DFT results

La4O (R-3m), N substituting for O, 1 in 7 by r2SCAN -> substitution energy 3.21 eV
Ni3Cu3Al2 (R3m), Ag_{Cu} (next to 4 Al, 1 Cu and 3 Ni), sublattice concentration 1/12 by HSE06 (remark: doubtful: it includes the strain energy of another functional's geometry) -> substitution energy 0.82 eV
Ir3In7 (Im-3m), Ni_{Ir}, sublattice concentration 1/12 by r2SCAN+rVV10 -> substitution energy -0.06 eV
Ta2Co (I4/mcm), Zr_{Ta}, sublattice concentration 1/16 by r2SCAN -> substitution energy 0.34 eV
BaPt3Cu2 (P6/mmm), Rb_{Ba}, sublattice concentration 1/6 by r2SCAN (remark: doubtful) -> substitution energy 2.66 eV
Sn2OF5 (C2/m), Cl_{O}, sublattice concentration 1/4 by r2SCAN+rVV10 -> substitution energy 3.97 eV
Pd20Te7 (R-3), B_{Te} (12-fold site), sublattice concentration 1/7 by r2SCAN -> substitution energy 1.73 eV
La6IrCo (R-3), Ni substituting for Co, 1 in 4 by r2SCAN -> substitution energy -0.35 eV
HHgOF (P212121), Sb_{Hg}, sublattice concentration 1/8 by SCAN+rVV10 (remark: doubtful: it includes the strain energy of another functional's geometry) -> substitution energy -1.59 eV
Cd2InVAs4 (I-4), W_{V}, sublattice concentration 1/4 by vdW-DF3-opt2 (remark: doubtful: it includes the strain energy of another functional's geometry) -> substitution energy 1.04 eV
Lu2ZnO4 (C2/m), Mg_{Lu} (site 2 of 2), sublattice concentration 1/8 by r2SCAN (remark: doubtful: it includes the strain energy of another functional's geometry) -> substitution energy 5.14 eV
HfPdGe (P31m), Ga_{Ge} (next to 6 Hf and 3 Pd), sublattice concentration 1/9 by HSE06 -> substitution energy 0.61 eV
HfGe3O8 (C2/m), In substituting for Ge (site 2 of 2), 1 in 9 by HSE06 (remark: doubtful: it includes the strain energy of another functional's geometry) -> substitution energy 3.23 eV
TaMoTe4, I substituting for Te (site 2 of 4) in a sheet, 1 in 24 by r2SCAN -> substitution energy -0.12 eV
LiAlO2 (I41/amd), Cd substituting for Al, 1 in 10 by vdW-DF-cx (remark: doubtful: it includes the strain energy of another functional's geometry) -> substitution energy 7.63 eV
Al6As5Sb (P-4m2), P_{As} (site 3 of 3), sublattice concentration 1/20 by r2SCAN -> substitution energy -0.15 eV
LiNbO3-type zinc metatitanate (R3c), vanadium replacing Ti, sublattice concentration 1/8 by r2SCAN+rVV10 (remark: doubtful: the run may have ended in a false, metastable or unconverged electronic or spin state) -> substitution energy 2.56 eV
CaRh2GaSi (I4mm), Zn_{Si}, sublattice concentration 1/5 by BEEF-vdW (remark: doubtful: it includes the strain energy of another functional's geometry) -> substitution energy 1.45 eV
Ag4CdGe2S7 (Cc), Ni_{Ag} (site 4 of 4), sublattice concentration 1/8 by HSE06 (remark: doubtful: it includes the strain energy of another functional's geometry) -> substitution energy -0.31 eV
Sc3ZnN2 (P63/mmc), Al substituting for Zn, 1 in 8 by SevenNet-l3i5 (machine-learned potential) -> substitution energy -0.24 eV
TaB2 (tantalum diboride) (P-3m1), Rh_{Ta}, sublattice concentration 1/18 by MACE-MPA-0 (machine-learned potential) -> substitution energy 1.96 eV
Na2GeS3 (P21/c), As substituting for S (5-fold site), 1 in 12 by r2SCAN+D3(BJ) -> substitution energy 2.68 eV
MgCd3Hg3S7 (P1), Sb substituting for Hg (site 1 of 3), 1 in 6 by LDA (remark: doubtful: it includes the strain energy of another functional's geometry) -> substitution energy 1.66 eV
La2Cu2O5 (Pbam), Zn substituting for Cu, 1 in 8 by r2SCAN+SOC (remark: doubtful: it includes the strain energy of another functional's geometry) -> substitution energy -1.26 eV